Crystal; Symmetry; Case; Functional; Remark; Result
the reaction CNH2* → CNH* + H* on Hf/N-terminated HfN(100); -; -; harmonic transition-state theory on r²SCAN+rVV10//rev-vdW-DF2; "the same calculation in rev-vdW-DF2 missed its lab check on barriers; the program warned about an electronic state"; "log10 k_fwd (s⁻¹) at 200 °C 7.5; log10 k_fwd (s⁻¹) at 300 °C 8.5; log10 k_fwd (s⁻¹) at 400 °C 9.2; log10 of the reverse reaction rate per site in s⁻¹ at unit coverages and 300 °C -3.3"
cadmium interstitial in hydrogenated SiCN glass, 39 at.% hydrogen; -; electron chemical potential at midgap; r²SCAN+rVV10 on r²SCAN geometries; "not checked against measurements; the glass is a bond-switching model; no lower charge was tried"; ground-state charge state 0.00 e
free pair of neutral phosphorus and nickel atoms; -; lowest electronic state found, relative to the separated-atom limit; scalar-relativistic MP2; "not checked against measurements; far from CCSD(T), as second order isn't enough"; "interaction energy ΔE_int at 1.3 Å 9.272 eV; interaction energy ΔE_int at 1.4 Å 3.531 eV; interaction energy ΔE_int at 1.6 Å -2.550 eV; interaction energy ΔE_int at 1.8 Å -4.722 eV"
Pca21-phase ZrO2 doped with 6.25% La and 6.25% Ga (cation-site basis) and containing 3.12% compensating O vacancies (O-site basis); -; fully relaxed Zr28La2Ga2O62 supercell, one special quasi-random structure; GGA-PBEsol; "not checked against measurements; the polar phase is strongly distorted"; "a lattice parameter 5.260 angstrom; lattice constant b 5.083 angstrom; unit-cell dimension along the c axis 5.113 angstrom"
reaction 21 AlH3(N(CH3)3)(g) + 2 RhF6(g) → Rh2Al9(s) + 12 AlF(g) + 21 N(CH3)3(g) + 63/2 H2(g); -; -; optB88-vdW//rev-vdW-DF2; this method missed its lab check, putting depositions too far uphill; "electronic energy of reaction -16.74 eV; free energy change of the reaction at 200 °C, 1 bar of each gas -43.94 eV; free energy change of the reaction at 300 °C, 1 bar of each gas -49.22 eV; free energy change of the reaction at 400 °C, 1 bar of each gas -54.51 eV"
cubic diamond (carbon); -; interstitial Ti (Ti(i)), electrically neutral; PBEsol (partly with r²SCAN force constants) + T-matrix and Boltzmann transport; "the same calculation in r2SCAN missed its lab check; rough, as it's largely extrapolated to long waves; from a small supercell, whose images affect the defect strongly"; phonon heat conductivity for 1 × 10²¹ defects per cubic centimeter at 300 K 170 W/(m K)
tetragonal Hg2Mg; I4/mmm, no. 139; cell and coordinates from the r²SCAN meta-GGA; r2SCAN meta-GGA; -; vF (Fermi-surface average) 12.7 ×10⁵ m/s
splitting of surface-bound SiO into adsorbed oxygen and silicon atoms on Ru(10-15); -; -; r²SCAN+rVV10//rev-vdW-DF2; "the same calculation in rev-vdW-DF2 missed its lab check; the saddle has no imaginary mode on a rigid slab"; "reaction barrier measured from the adsorbed reactant 1.25 eV; transition-state energy relative to the gas-phase reactant -3.57 eV"
hexagonal titanium silicocarbide (Ti3SiC2); P63/mmc, no. 194; W diffusion by exchange with a vacancy, substituting for Si, as a complex with a vacant Si site; r2SCAN meta-GGA; "not checked against measurements; activation energies built on it missed their lab check"; "Em in the (001) plane 1.22 eV; highest saddle-point energy for solute jumps, relative to the most stable solute–vacancy pair 1.22 eV"
orthorhombic dinickel silicide (Ni2Si); Pnma, no. 62; bound O–vacancy pair, with the vacancy on the Ni site,, most favorable of the nonequivalent Ni sites, O surrounded by 2 Si and 2 Ni, counting the cost of creating the vacancy, O supplied by H2O with H2 evolution, Ni chemical potential from its elemental phase; r2SCAN meta-GGA; not checked against measurements; "solution energy E_sol excluding zero-point energy 2.62 eV; solution energy E_sol including zero-point energy 2.39 eV"
bcc Mo(211) with an ordered adlayer of one H atom per primitive surface cell; -; minimal surface repeat unit; r2SCAN meta-GGA; "not checked against measurements; the layer's order was imposed; the layer has no moiré or disorder to scatter from"; fraction of electrons reflected into a different band 0.15
gas-phase dissociative electron attachment e⁻ + CoCl2(NHMe2) → CoCl2⁻ + HNMe2; -; -; r²SCAN-D4//ωB97X-D3(BJ); not checked against measurements; thermochemical onset at 0 K -1.19 eV
cubic gallium(III) arsenide (GaAs); F-43m, no. 216; (100) equi-biaxial tensile straining with free Poisson relaxation perpendicular to the plane; GGA-PBEsol; -; "average in-plane true stress at 12% biaxial strain 8.62 GPa; average in-plane true stress at 14% biaxial strain 9.09 GPa; average in-plane true stress at 16% biaxial strain 9.26 GPa; average in-plane true stress at 18% biaxial strain 9.14 GPa; average in-plane true stress at 20% biaxial strain -6.42 GPa"
a-In–Ga–Zn–O with cation ratio In:Ga:Zn = 1:3:2; -; "O atom (bonded to 1 In, 1 Ga and 2 Zn; 3.75 Å from the defect) at interstitial H (charge +1; as a hydroxyl; nearest metals Ga at 2.4 Å, Zn at 2.5 Å, Zn at 2.8 Å, Zn at 2.9 Å and Zn at 2.9 Å)"; HSE06 on r²SCAN geometries; "such values missed their lab check; a learned potential made the glass"; ¹⁷O QCC (C_Q) 2.95 MHz
AlClI3(a) → AlI3(a) + Cl(a) on IrAl(110)-Al/Ir; -; -; harmonic transition-state theory on RPBE//rev-vdW-DF2; "a bond is so stretched that an adsorbate may be little more than its pieces; the path may rise further; the barrier may be far too high, as the path may not begin at the reactant's lowest pose; only an estimate, as no saddle converged"; "log10 k_fwd (s⁻¹) at 200 °C -1.3; log10 k_fwd (s⁻¹) at 300 °C 1.0; log10 k_fwd (s⁻¹) at 400 °C 2.7"
splitting of surface-bound SiF into adsorbed fluorine and silicon atoms on Rh(211); -; -; RPBE//rev-vdW-DF2; not checked against measurements; ΔEr (each adsorbed species calculated separately) 1.05 eV